Computed values

Crystal	Symmetry	System	Method	Remark	Result	experiment
a-InZnO (In:Zn = 5:1)	-	Zn atom (bonded to 5 O at 1.98 to 2.17 Å), melt-quench model no. 2, without defects	r2SCAN with semicore states	such values missed their lab check; a learned potential made the glass	nuclear quadrupole coupling constant C_Q of ⁶⁷Zn -9.9 MHz	-
gaseous RuCp(dmpd)	-	name: (cyclopentadienyl)(2,4-dimethylpentadienyl)ruthenium	PBE0-D3(BJ)//ωB97X-D3(BJ)	not checked against measurements; the ion is at best metastable	adiabatic electron affinity (AEA) for forming the rearranged anion -0.49 eV; vertical detachment energy of the rearranged anion 1.19 eV	-
gaseous SnClBr2	-	name: dibromochlorotin	ωB97M-V//ωB97X-D3(BJ)	-	Br 4p contribution to the orbital occupied by the extra electron at the optimized anion geometry 37 %; Sn 5s contribution to the orbital occupied by the extra electron at the optimized anion geometry 28 %; Sn 5p contribution to the orbital occupied by the extra electron at the optimized anion geometry 21 %; Cl 3p contribution to the orbital occupied by the extra electron at the optimized anion geometry 12 %; rms radius of the added electron's orbital at the anion equilibrium geometry 2.4 Å	-
interstitial hydrogen near the interface between amorphous ZrO₂ and the underlying amorphous SiO₂	-	1.3 Å deep in the amorphous SiO₂ measured from interface #1, number of bonds: 1 to O for charge +1 e, 1 to Si for charge -1 e	TASK	one site in one model; shallow levels aren't counted; its depth differs with its charge	stable charge state at the VBM of amorphous ZrO₂ 1 e; q at EF = E_CBM of amorphous ZrO₂ -1 e	-
polar orthorhombic HfO₂ (space group 29) with cation-site La at 6.25% and compensating O vacancies on 1.56% of the O sublattice	-	(001) film, +1% biaxial strain, Hf₃₀La₂O₆₃ SQS cell, single domain, axis 1 = long axis, axis 3 ∥ P (fluorite reference)	LDA	not checked against measurements	piezoelectric tensor element e33 -1.77 C/m²; piezoelectric tensor element e31 -1.68 C/m²; piezoelectric tensor element e32 -1.49 C/m²; piezoelectric tensor element e15 -0.33 C/m²; piezoelectric tensor element e24 0.57 C/m²	-
additional copper atom in the amorphous TiSi₂O₆ matrix	-	charge state q = +1, arithmetic mean over cells	r2SCAN	a learned potential made the glass	Bader atomic charge of Cu at the migration starting point 0.76 e; total magnetic moment in the initial state of migration 0 Bohr magnetons; minimum Cu–neighbour separation at the beginning of the migration path 1.84 Å; initial-state strain energy of the glass matrix for migration 0.51 eV	-
diamond cubic Si	Fd-3m	Zrᵢ center, lowest formation energy configuration for each q	HSE06	the spin is unsure	(2+/1+) double donor level above the valence band 0.27 eV; shift per unit pressure of the (+2/+1) defect level measured from the valence band edge, ET − EV -13 meV/GPa; ∂(E_CBM − ε(+2/+1))/∂P -4 meV/GPa	Si (Fd-3m): defect level above the valence band 0.32 eV (single crystal, for Zr, double donor, interstitial Zr, DLTS)
reaction Ru(CH3C(O)CHC(CH2)O)(acac)(CO)2* → Ru(acac)(CO)2* + CH3C(O)CHC(CH2)O* on Ru(10-11)	-	acac: acetylacetonate	harmonic transition-state theory on optB88-vdW//rev-vdW-DF2	the same calculation in rev-vdW-DF2 missed its lab check on barriers; close to its periodic image, so may depend on the cell's size	log10 kf(200 °C) in s⁻¹ 6.2; log10 kf(300 °C) in s⁻¹ 7.1; log10 kf(400 °C) in s⁻¹ 7.8; log10 kb (s⁻¹ per site, unit coverages) at 300 °C -0.5	-